Calculated properties

Calculations on Mg$_{3}$Pt$_{6}$CoNi$_{2}$ (space group #12) with r2SCAN+rVV10 yield an enthalpy of formation of -0.48 eV/atom.
Calculations on hexacelsian (barium aluminosilicate) (space group #147) with DFT-r2SCAN yield an enthalpy of formation of -3.27 eV/atom. Experimentally, BaAl2Si2O8 (phase not stated) has a formation enthalpy of -4222.1 kJ/mol, or -3.3661 eV/atom (298 K).